Within r2SCAN meta-GGA, Ti_Si at the (112)[11̄0] symmetric tilt grain boundary in C11b WSi₂ (solute at the Si site with the most free volume, 1 atom per 0.82 nm²) (remark: not checked against measurements) is found to have an energy change on moving the solute from a substitutional site in bulk WSi₂ to the segregation site of -0.37 eV.
B substituting for Si at the coincidence interface of tetragonal WSi2(110) with Ti-terminated TiN(111) (substituting on the most open Si site, one solute atom per 0.71 nm², matched at 4:9 surface cells, rotated by 0.2°, TiN strained by 1.2% and 0.4%) was studied in r2SCAN meta-GGA (remark: not checked against measurements; an idealized interface, with no sites tried inside the TiN), where its energy change on moving the solute from a substitutional site in bulk WSi₂ to the segregation site equals -0.11 eV.
Within r2SCAN meta-GGA, W substituting for Si at the coincidence interface of tetragonal WSi2(110) with Si-terminated 3C-SiC(111) (antisite in place of Si, 0.7 Å away from the interface plane, areal density one antisite per 0.71 nm², 4:9 cell matching, rotation angle 0.2°, SiC in-plane strains of -1.7% and -2.5%) (remark: not checked against measurements; an idealized interface, with no sites tried inside the SiC) is found to have an energy change on moving the solute from a substitutional site in bulk WSi₂ to the segregation site of -3.47 eV.
Sb on the Si site at the coincidence interface between tetragonal WSi₂(110) and Ta-terminated TaN(0001) in the WC structure (solute on the most compressed Si site, one per 0.71 nm², 4:9 cell match, 0.2° rotation, TaN strain 3.1% and 2.3%) was studied in r2SCAN meta-GGA (remark: not checked against measurements; an idealized interface, with no sites tried inside the TaN), where its energy change on moving the solute from a substitutional site in bulk WSi₂ to the segregation site equals 0.17 eV.